First-principles data

Task: estimate the r2SCAN result for LaY2Mg3Ir3 [Amm2].
Answer: ε″ (interband, 3 eV) 15 and ε″ (interband, 5 eV) 7.3

Q: What does r²SCAN+U give for K$_{2}$Co(H$_{2}$P$_{2}$O$_{7}$)$_{2}$·2H$_{2}$O [P$\bar{1}$]?
A: The E$_{VBM}$ − E$_{VBM}$(opposite spin) is 0.55 eV and the energy of the other spin channel's band edge above the conduction band minimum is 0.91 eV.

Task: estimate the r2SCAN result for NaFeVSe$_{3}$ [P2$_{1}$/m].
Answer: calculated electronic band gap 0.0 eV

Task: estimate the r2SCAN result for ScCrAs$_{2}$ [R$\bar{3}$m].
Answer: lightness (L*) 73, CIE 1976 a* coordinate -1, yellowness (b*) 2 and C*$_{ab}$ 2

Task: estimate the r2SCAN result for Hf$_{2}$Pd$_{4}$Au$_{3}$ [C2/m].
Answer: real part ε$_{1}$ of the complex permittivity for 633 nm light 10 and imaginary permittivity ε″ at 633 nm 20

Task: estimate the r²SCAN+U+rVV10 result for VO2Te [C2/m].
Answer: bulk modulus B$_{0}$ 60 GPa

Task: estimate the r2SCAN result for Ba$_{3}$Dy$_{2}$O$_{5}$Cl$_{2}$ [I4/mmm] (remark: 4f levels left out).
Answer: distance to the convex hull 0.0 meV/atom and ρ 6.05 g/cm3

Q: What does r2SCAN give for BiCuPtSe3 [P212121]?
A: The normalized first moment of the occupied Pt 5d projected density of states about the VBM is -3.33 eV, the n(Se 4p) per atom summed over filled states is 4.5 and the normalized first moment of the occupied Se 4p projected density of states about the VBM is -3.56 eV.